Ni2Nb (No. 227)
functional: TM
remark: doubtful: it includes the strain energy of another functional's geometry
formation energy: -0.2 eV per atom

Cs2LaReN4 (I-4)
functional: SevenNet-0+D3(BJ) (machine-learned potential)
formation energy: -0.7 eV per atom

Ir3Co3Sc2B4 (No. 191), (1,1) superlattice
functional: r2SCAN
remark: doubtful
formation energy: -0.5 eV per atom

ordered Ca3Sn0.5Ge0.5O (No. 51), (2,2) superlattice
functional: HSE12s
remark: doubtful
theoretical band gap: 0.4 eV

AlLu3O (No. 221)
functional: r2SCAN
density of states within about 0.4 eV of the Fermi level: 0.612 states/eV per atom

FeCrSi2 (No. 225)
functional: MS-PBEl
density of states within about 0.4 eV of the Fermi level: 0.818 states/eV per atom
spin polarisation near the Fermi level: -73.05 %
largest spin moment on one atom: 1.292 μB

ordered Hf0.25Ti0.25Zr0.5TaGe (No. 99), (2,2) superlattice
functional: PBEsol
density of states within about 0.4 eV of the Fermi level: 0.514 states/eV per atom

CsSnClBr2 (Amm2)
functional: PBEsol
density: 4.067 g/cm³
mean distance to the nearest neighbour: 3.045 Å
lattice constant a: 5.482 Å
lattice constant b: 8.158 Å
lattice constant c: 8.159 Å
mean distance from Sn to its 3 nearest neighbours: 2.788 Å

GaAuCuLaGe (No. 44), (3,3) superlattice
functional: r2SCAN
density: 9.168 g/cm³
mean distance to the nearest neighbour: 2.682 Å
lattice constant a: 4.356 Å
lattice constant b: 4.356 Å
lattice constant c: 31.03 Å
mean distance from Ge to its 5 nearest neighbours: 2.550 Å

ZrGeO4 (I41/amd)
functional: PBEsol
elastic constant C33: 434.8 GPa
elastic constant C44: 86.14 GPa
Poisson's ratio (Hill average): 0.318
longitudinal speed of sound in a polycrystal: 7.695 km/s
transverse speed of sound in a polycrystal: 3.972 km/s
elastic Debye temperature: 582.5 K

RhSi (No. 62)
functional: PBEsol+DMFT
largest lasting moment of a d shell in the paramagnet: 0.059 μB
largest instantaneous moment of a d shell: 1.165 μB
mass enhancement of the quasiparticles: 1.084

Ga2CuNi3Hf2 (No. 156)
functional: PBEsol
density of states within about 0.4 eV of the Fermi level: 0.516 states/eV per atom